Within optB88-vdW, tetragonal CsFH2Sr in P4/mmm, tetragonal (remark: doubtful) is found to have a directionally averaged hole effective mass (harmonic mean) of 0.731 m₀.
cubic HRb3Te in Pm-3m, cubic was studied in DFT-r2SCAN (remark: without LO-TO splitting), where its ω_max(Γ) equals 656 cm⁻¹.
tetragonal Co2RuV in P4/mmm, tetragonal was studied in DFT-HSE06, where its density of states within about 0.2 eV of the Fermi energy equals 0.579 states/eV per atom, its average electron speed at the Fermi level equals 4.773 10⁵ m/s, its G_Hill equals 161.2 GPa, its E_Hill equals 408.7 GPa, its second-order elastic constant C11 equals 425.3 GPa and its second-order elastic constant C12 equals 266.7 GPa.
Within BLYP, WNi in Pmma (remark: doubtful: it includes the strain energy of another functional's geometry) is found to have a heat of formation of 0.09 eV per atom.
Within TPSS, cubic MoV4W in F-43m, cubic is found to have a density of states within about 0.2 eV of the Fermi energy of 0.582 states/eV per atom.
Within SOGGA, tetragonal CaCl4Zn in I4_1/a, tetragonal is found to have a V/N of 22.5 Å3/atom.
Within PET-OMat-S (machine-learned potential), orthorhombic As4Ga3In in Pmm2, orthorhombic is found to have an isotropic average of the lattice thermal conductivity tensor at 300 K of 16.19 W/m-K and a directionally averaged lattice thermal conductivity at 300 K without isotope scattering of 16.30 W/m-K.
Within DFT-PBEsol, Mg6IrCu2 in P-3m1 is found to have a density of states within about 0.2 eV of the Fermi energy of 0.376 states/eV per atom.
Within DFT-PBEsol, monoclinic Hg4SSe2Te in C2/m, monoclinic is found to have a density of states within about 0.2 eV of the Fermi energy of 0.415 states/eV per atom, a G_Hill of 21.26 GPa, an E_Hill of 57.61 GPa, a ν_VRH of 0.355, an isotropic aggregate V_P of 3.078 km/s and a speed of sound (shear waves, polycrystal) of 1.459 km/s.
Within DFT-HSE06, tetragonal AuGaTe2 in I-42d, tetragonal is found to have a computed electronic band gap of 0.27 eV.
tetragonal AgPdZr4 in P4/mmm, tetragonal was studied in r2SCAN+D3(BJ), where its density of states within about 0.2 eV of the Fermi energy equals 0.478 states/eV per atom.
Al2ZrO5 in Cmcm (+1% biaxial strain in the (001) plane, other dimensions held) was studied in DFT-r2SCAN (remark: without LO-TO splitting), where its ω_max(Γ) equals 838 cm⁻¹.
Within rMS-RPBEl, BaAgSnSb in Cmcm (on the lattice of BaCuSnSb) is found to have a density of states within about 0.2 eV of the Fermi energy of 0.341 states/eV per atom.
FrGaO2 in I-42d (-1.2% biaxial strain in the (001) plane) was studied in DFT-r2SCAN, where its V/N equals 18.4 Å3/atom.
Cd2In3AlO8 in R-3m was studied in r2SCAN+rVV10, where its V/N equals 12.9 Å3/atom.
Within HISS, tetragonal BiOPSr4 in I4mm, tetragonal is found to have a computed electronic band gap of 1.94 eV.
Ta2WVC4 in Cmmm was studied in DFT-r2SCAN, where its density of states within about 0.2 eV of the Fermi energy equals 0.432 states/eV per atom.
rhombohedral AtBa2O6Rb in R-3, rhombohedral was studied in r2SCAN+D3(BJ)-ATM, where its static dielectric constant κ equals 12.2.
Within DFT-r2SCAN, tetragonal MgS2Zn in I-42d, tetragonal (at 1 GPa) is found to have a frequency of the lowest Γ-point optical mode (negative values denote imaginary frequencies) of 101.6 cm⁻¹, an orientationally averaged electronic relative permittivity ε_r,∞ of 4.512, a directionally averaged long-wavelength refractive index of 2.124 and an extraordinary minus ordinary refractive index of 0.015.
Within PBEsol+D3(BJ), CsKAg2Te2 in P-3m1 is found to have a heat of formation of -0.58 eV per atom.
tetragonal Al2Fe3Sn in P4/mmm, tetragonal (on the lattice of Fe3GaAl2) was studied in PBEsol+DMFT, where its largest lasting magnetic moment of any d shell in the paramagnetic regime equals 0.498 Bohr magnetons, its largest instantaneous d-shell moment m_inst equals 1.664 Bohr magnetons and its quasiparticle mass enhancement equals 1.554.
monoclinic GaLiSTe in Cc, monoclinic was studied in DFT-HSE06, where its computed electronic band gap equals 3.04 eV.
tetragonal CdI4Na2 in I-42m, tetragonal was studied in PET-OMat-S (machine-learned potential), where its V/N equals 49.6 Å3/atom.
rhombohedral Ge3O6Sn in R3, rhombohedral (at 1.5 GPa) was studied in optB88-vdW, where its frequency of the lowest Γ-point optical mode (negative values denote imaginary frequencies) equals 126.9 cm⁻¹.